DFT results

r2SCAN+rVV10 gives a vacuum-separated Hf₀.₅Zr₀.₅O₂ (101) slab containing 8 cation planes and constructed from the non-centrosymmetric orthorhombic structure (space group Pca2_1) (polar axis c, Hf and Zr in alternate planes, at +3% biaxial strain, with 1 × (OH⁻ added on the positive face and H⁺ added on the negative face) per 39 Å² cell) (remark: not checked against measurements) a Δd_7,8/d_bulk (cation layers counted from the positive-polarization face) of -12.3 %.
PBEsol with a finer k-mesh on r2SCAN+rVV10 geometries predicts that a shorted capacitor of wurtzite AlN (0001) between Pt(111) electrodes (6 cation planes thick, fcc Pt strained to fit the film, abrupt single-domain model) (remark: the same calculation in r2SCAN+rVV10 missed its lab check; the film is so thin that its interfaces distort its middle; an electrode reconstructed; includes any change in the interface's bonding) has an n-type SBH difference between polarization states (away from minus toward the electrode) of -0.04 eV.
ωB97X-D3(BJ) gives ZrF₄ + Si₂H₆ → ZrHF₃ + SiH₃SiH₂F (gas-phase ligand exchange) a ΔrS(298 K, 1 bar) of 26.9 J/(mol K) and a ΔZPE_rxn of -1.5 kJ mol⁻¹.
PBEsol + non-self-consistent spin-orbit coupling on rescaled r2SCAN geometries gives a free-standing 0.77 nm thick (100) film of Ir (space group Fm-3m) (4 atomic layers, with 6.7 H atoms/nm² adsorbed in an ordered layer on the top face, 300 K, current along [011]) (remark: not checked against measurements) a G_ball/W (ΔEF = -0.2 eV) of 13.6 G₀/nm, a G_ball/W (ΔEF = -0.1 eV) of 14.6 G₀/nm, a G_ball/W (ΔEF = +0.1 eV) of 13.8 G₀/nm and a G_ball/W (ΔEF = +0.2 eV) of 13.1 G₀/nm.
PBEsol gives the band of the Si-H stretch of SiH bonded to Ge and two Si (one mode per cell) at the reacting site after the step SiH4(g) → SiH3* + H* (at two bonded surface atoms (bare Ge and bare Ge)) on otherwise H-covered Si(110) (1.3 nm² cell) (remark: not checked against measurements; the product may have lower forms; rough, from few k-points) a per-cell infrared absorption intensity summed over x and y in the surface plane of 62 km/mol.
rev-vdW-DF2 predicts that Sn on Se's site in free-standing monolayer 2H-WSe2 (remark: such values missed their lab check) has a charge-state transition level (0/+) referenced to the VBM of 0.05 eV, a charge-state transition level (0/+) under the CBM of 1.55 eV, an ε(+1/0) − E_vac of -5.26 eV, a charge-state transition level (-/0) referenced to the VBM of 1.00 eV, a charge-state transition level (-/0) under the CBM of 0.60 eV and an ε(0/-1) − E_vac of -4.32 eV.
CCSD(T)//ωB97X-D3(BJ) predicts that the gas-phase ion-pair dissociation e⁻ + ZnCl(OSiH₃) → Zn(OSiH₃)⁺ + Cl⁻ + e⁻ (remark: not checked against measurements) has a thermochemical threshold Eth(0 K) of 9.69 eV.
RPBE predicts that a 6-atom Pt cluster on Ag(111) (unreacted with the surface) (remark: the same calculation in r2SCAN+rVV10 missed its lab check; the program warned about an electronic state) has an energy of the heaped or upright form less the flat-lying form of 1.02 eV.
harmonic transition-state theory on RPBE//rev-vdW-DF2 predicts that the reaction CoCp2* + O* → Co(cyclo[CCHCHCHCH])(Cp)* + OH* on Co(0001) has a 200 °C forward rate constant per site at unit coverages, log10(k/s⁻¹) of 1.9, a 300 °C forward rate constant per site at unit coverages, log10(k/s⁻¹) of 3.7, a 400 °C forward rate constant per site at unit coverages, log10(k/s⁻¹) of 5.0 and a log10 of the reverse rate coefficient in s⁻¹ per surface site at 300 °C, for unit coverages of the reacting species of 1.4.
rev-vdW-DF2 on r2SCAN+rVV10 geometries gives one Al atom on free-standing monolayer GaSe with one Se vacancy in the upper face (remark: the same calculation in r2SCAN+rVV10 missed its lab check; may not be converged) an energy of the transition state for crossing the sheet, with the free atom as zero of -0.60 eV and an energy relative to an adatom on the pristine sheet at the transition state for passing through of 0.38 eV.
PBEsol predicts that the band of the symmetric C-H stretch of CH2 bonded to two C (mixed with the symmetric C-H stretch of CH3 bonded to C; one mode per cell) at the reacting site after the step N-H* + Si(nPr)Cl3 → N-Si(nPr)Cl2* + HCl on NH₂/NH-terminated β-Si₃N₄(0001) (6.0 NH₂ nm⁻², 6.0 NH nm⁻²) (in-plane cell area of 1.5 nm²) (remark: not checked against measurements; the product may have lower forms; rough, from few k-points) has a per-cell infrared absorption intensity summed over x and y in the surface plane of 24 km/mol.
PBEsol gives polar o-ZrO₂ co-doped with cation-site La (6.25%) and anion-site F (3.12%) (fully relaxed Zr₃₀La₂O₆₂F₂ supercell, one special quasi-random structure) an average clamped static dielectric constant of 27.2, a κ along the long axis a (static, fixed strain) of 22.7, a static relative permittivity εr along the b axis at constant strain of 29.5 and a low-frequency dielectric constant along [001], the polar axis, at constant strain of 29.4.
HSE06-D3(BJ)//r2SCAN+rVV10 gives an inhibitor layer of butyl(dimethylamino)dimethylsilane (bound by SiMe2(nBu)(NMe2) + H* → SiC6H15* + C2H7N) on methylated amorphous SiO2 (a model of SiOCH), with 2.8 Si-CH3 and 1.4 OH per nm² (1.45 nm² cell) (remark: r2SCAN+rVV10 missed its lab check on layers' densities and losses; another form might fill its gaps; one patch of a glass that a learned potential made; the slab may have a lower form) a saturation coverage, until sites run out or further molecules gain over 0.5 eV less than the first of 0.7 molecules per nm².
r2SCAN gives wurtzite-type ZnO with lithium substituted on 16.7% and boron on 16.7% of the cation sites (fully relaxed, one Zn₃₂Li₈B₈O₄₈ SQS, lowest unconstrained polarization switching pathway found for 48 f.u.) (remark: not checked against measurements) a switching barrier Eb of 63.6 meV per formula unit.
binary-encounter-Bethe (BEB) theory on Hartree-Fock orbitals with an ωB97M-V threshold predicts that gaseous RhH(CO)2 (name: dicarbonylhydridorhodium) (remark: not checked against measurements; Hartree-Fock's electronic state may differ from DFT's) has a ⟨σ_ion v⟩ for Maxwellian electrons at kT_e = 2 eV of 4.1e-16 m³/s, a ⟨σ_ion v⟩ for Maxwellian electrons at kT_e = 3 eV of 2.7e-15 m³/s, a ⟨σ_ion v⟩ for Maxwellian electrons at kT_e = 5 eV of 1.5e-14 m³/s and a ⟨σ_ion v⟩ for Maxwellian electrons at kT_e = 10 eV of 7.4e-14 m³/s.
RPBE//rev-vdW-DF2 gives the dissociation of adsorbed SiCl₃CH₃ into adsorbed CH₃ and SiCl₃ on the Si-terminated (112) surface of tetragonal MoSi₂ (remark: a lower path, on which other bonds change too, may exist; the reactant is unbound in this method, so this means little) an Ea from the adsorbed reactant of 1.96 eV.